{"formula": "HfZrCN", "sg": "P4/nmm", "case": "(001) facet, sites: 1", "xc": "RPA, on RPBE's structures", "adsorption energy of H in the RPA [eV]": 0.28}
{"formula": "WC-type tantalum mononitride", "case": "(10-10) facet, sites: 1", "xc": "RPA, on RPBE's structures", "adsorption energy of H in the RPA [eV]": -1.17, "adsorption energy of N in the RPA [eV]": -1.46, "adsorption energy of H less that of N in the RPA [eV]": 0.29}
{"formula": "Ni2ZnGa", "sg": "Fm-3m", "case": "(110) surface, sites: 1", "xc": "RPA, on RPBE's structures", "adsorption energy of H in the RPA [eV]": -0.52, "adsorption energy of CH3 in the RPA [eV]": 0.67, "adsorption energy of H less that of CH3 in the RPA [eV]": -1.19}
{"formula": "MgMnAl2", "sg": "P4/nmm", "case": "(001) surface, sites: 1", "xc": "RPA, on RPBE's structures", "adsorption energy of H in the RPA [eV]": -0.04, "adsorption energy of N in the RPA [eV]": -1.92, "adsorption energy of H less that of N in the RPA [eV]": 1.87}